Simulation summary

AlB2-type manganese diboride, (11-23) facet by r2SCAN → work function 4.7 eV; vs experiment: MnB2 (P6/mmm): work function 4.13 eV (298 K)
NiZnGe2O6 in C2/c by Boltzmann equation in r²SCAN+U (remark: without scattering by spins) → ratio of the best direction's lattice thermal conductivity to the worst's at 300 K by the Boltzmann equation in r2SCAN+U 2.00, lattice thermal conductivity in its worst direction at 300 K by the Boltzmann equation in r2SCAN+U 4.99 W/(m K), mean lattice thermal conductivity at 300 K by the Boltzmann equation in r2SCAN+U 6.98 W/(m K)
ZnPt2Ba6 in C2/m by r2SCAN → formation energy -0.4 eV per atom
Nb2ZrC3 in Immm by revTPSS → magnetic moment 0.0 μB per atom
orthorhombic vanadium(III) phosphate in Cmcm, temperature: 300, mass of: V, mass: 300.0 by Boltzmann equation in r²SCAN+U, with V's mass set to 300 (remark: without scattering by spins) → mean lattice thermal conductivity at 300 K by the Boltzmann equation in r2SCAN+U, with one element's mass changed 18.30 W/(m K), lattice thermal conductivity in its best direction at 300 K by the Boltzmann equation in r2SCAN+U, with one element's mass changed 21.60 W/(m K), lattice thermal conductivity in its worst direction at 300 K by the Boltzmann equation in r2SCAN+U, with one element's mass changed 15.36 W/(m K), ratio of the best direction's lattice thermal conductivity to the worst's at 300 K by the Boltzmann equation in r2SCAN+U, with one element's mass changed 1.41, mean lattice thermal conductivity with one isotope of each element at 300 K by the Boltzmann equation in r2SCAN+U, with one element's mass changed 18.31 W/(m K), lattice thermal conductivity along a at 300 K by the Boltzmann equation in r2SCAN+U, with one element's mass changed 21.60 W/(m K)
Mg5CaSb4 in P-3m1, temperature: 900, bands: hse06, doping: 19 by Boltzmann transport at a constant relaxation time (r²SCAN's bands fitted to HSE06's, with spin-orbit coupling) → Seebeck coefficient with 10¹⁹ holes per cm³ at 900 K from the bands alone 317 μV/K, conductivity mass with 10¹⁹ holes per cm³ at 900 K 0.46 mₑ, complexity factor with 10¹⁹ holes per cm³ at 900 K 1.0, peak power factor with holes at 900 K for 10 fs 14.4 μW/(cm K²), peak power factor with holes at 900 K for 10 fs along the best axis 20.0 μW/(cm K²), ratio of the best axis's peak power factor with holes at 900 K to the worst axis's at that doping 17.9
LaPd5 in P6/mmm, spin-orbit: if heavy by phonons alone in r²SCAN, at 300 K → phonon-limited resistivity at 300 K 47.74 μΩ cm, mean free path of electrons at 300 K 3.4 nm
α-BaZrP2O8 by r²SCAN+rVV10 → bulk modulus 61 GPa
Sn2Te3 in R-3 by rev-vdW-DF2 → magnetic moment 0.0 μB per atom
V2TiN in P4/nmm by r²SCAN, from the Fermi surface → mean plasma frequency 3.00 eV
michenerite (PdBiTe) by r2SCAN → volume 25 Å³ per atom
Ga2GeSe in I-42d by r²SCAN+rVV10 → density 5.15 g/cm³, energy above competing phases -1 meV/atom, cohesive energy 3.55 eV/atom
GeNb3S6 in P6_3/mcm by r2SCAN → formation energy -1.1 eV per atom
OsNiO4 in Cmmm by r²SCAN+DMFT at 600 K, paramagnetic, with an assumed rate for phonons → resistivity at 600 K by DMFT 393 μΩ cm, Seebeck coefficient at 600 K by DMFT 11.3 μV/K
MgHgSe2 in I-42d by r2SCAN → formation energy -0.9 eV per atom
Ca3ZnO in I4/mcm by r2SCAN → density 3.03 g/cm³, energy above competing phases 53 meV/atom, cohesive energy 3.45 eV/atom, states at Fermi level 0.54 per eV per atom
1T-platinum disulfide, scheme: MBD-FI, parts: layers by HSE06+MBD-FI (on r²SCAN+rVV10's structures) → exfoliation energy in HSE06+MBD-FI 14.3 meV/Å²
La3Al4Si6 in P-3m1 by r2SCAN → magnetic moment 0.0 μB per atom
TmAgTe2 in P-3m1 by HSE06 (remark: 4f levels left out) → calculated band gap 1.3 eV
RbCaF3 (rubidium calcium fluoride) in Pnma by HSE06 → calculated band gap 8.8 eV; vs experiment: RbCaF3 (perovskite, Pm-3m): band gap 10.8 eV (impurity luminescence excitation spectrum)
kesterite ZnAg2GeS4 by phonons at Γ and the response to a field (r²SCAN+rVV10) → static permittivity, as AMSET was given it 9.1, polar phonon's effective energy 34 meV
Rh2SrO4 in Pnma by Boltzmann equation in the hybrid HSE06 → share of the lattice thermal conductivity that is tunnelling between modes at 300 K by the Boltzmann equation in HSE06 1.27 %, ratio of the best direction's lattice thermal conductivity to the worst's at 300 K by the Boltzmann equation in HSE06 3.56, lattice thermal conductivity in its worst direction at 300 K by the Boltzmann equation in HSE06 14.10 W/(m K), mean width of the phonons, as a share of their frequency, at 300 K by the Boltzmann equation in HSE06 0.61 %, mean lattice thermal conductivity in HSE06 at 300 K 26.4 W/(m K)
Th2AsN2 in P-3m1 by phonons alone in PBEsol, at 300 K → mean free path of electrons at 300 K 2.2 nm
SnCsS3 in P-1 by r²SCAN+rVV10 → magnetic moment 0.0 μB per atom